Computed values

## non-crystalline InGaZnO₄, O atom (bonded to 1 In, 1 Ga and 1 Zn; 2.46 Å from the defect) at an O vacancy holding one H (charge -1; as H on metal; the missing O was bonded to 2 In, 1 Ga and 1 Zn; nearest metals Zn at 1.6 Å, Ga at 2.2 Å, In at 2.4 Å, Ga at 3.1 Å and In at 3.3 Å)
DFT (r2SCAN) results
remark: such values missed their lab check; a learned potential made the glass; metals trap two of the electrons, and in HSE06 such forms are almost never as stable as charge +1
NQCC C_Q for ¹⁷O: -3.77 MHz
electric field gradient asymmetry parameter: 0.82

## amorphous InGaZnO_x (In/Ga/Zn molar ratio 1/3/2), O atom (bonded to 2 Ga and 2 Zn; 2.98 Å from the defect) at an O vacancy holding one H (charge -1; as H on metal; the missing O was bonded to 1 In and 3 Ga; nearest metals Ga at 1.8 Å, Ga at 2.2 Å, In at 2.2 Å, Ga at 2.4 Å and Ga at 3.0 Å)
DFT (r2SCAN) results
remark: such values missed their lab check; a learned potential made the glass; metals trap two of the electrons, and in HSE06 such forms are almost never as stable as charge +1; includes a lasting rearrangement of the glass
NQCC C_Q for ¹⁷O: 3.86 MHz
electric field gradient asymmetry parameter: 0.23